{"compound": "TiCrAl6", "space_group": "P4/mmm, No. 123", "method": "TM", "total magnetic moment per atom [μB per atom]": 0.24}
{"compound": "Ti2Nb2CN3", "space_group": "P4mm", "system": "(110) surface, 8.7 Å film", "method": "r2SCAN", "density of states within about 0.2 eV of the Fermi energy [states/eV per atom]": 0.404}
{"compound": "Pb2CdS3", "space_group": "Imm2, No. 44", "method": "r2SCAN+rVV10", "remark": "doubtful: it includes the strain energy of another functional's geometry", "formation energy from the elements [eV per atom]": -0.72}
{"compound": "Sc4PtNi2Au", "space_group": "R-3m, No. 166", "method": "r2SCAN+rVV10", "remark": "doubtful: it includes the strain energy of another functional's geometry", "formation energy from the elements [eV per atom]": -0.77}
{"compound": "Hf2SnSSe5", "space_group": "P3m1, No. 156", "system": "neutral selenium vacancy defect (site 2 of 5), periodic cell with 36 atoms", "method": "LDA", "remark": "doubtful: the moment doesn't fit the electron count, so bands are partly filled on this k-mesh", "computed maximum gap around the Fermi energy [eV]": 0.204, "computed highest occupied to lowest unoccupied eigenvalue gap [eV]": 0.000}
{"compound": "TlCrO2Cl2", "space_group": "Pmm2, No. 25", "system": "two-dimensional structure, 2 layers thick", "method": "rVV10", "total magnetic moment per atom [μB per atom]": 0.50}
{"compound": "HfV8Mo2W", "space_group": "P3m1, No. 156", "method": "LDA", "density of states within about 0.4 eV of the Fermi energy [states/eV per atom]": 0.841}
{"compound": "Ba4ZnAl", "space_group": "P4/mmm, No. 123", "system": "neutral zinc vacancy defect, periodic cell with 24 atoms", "method": "HSE06", "density of states within about 0.4 eV of the Fermi energy [states/eV per atom]": 0.865}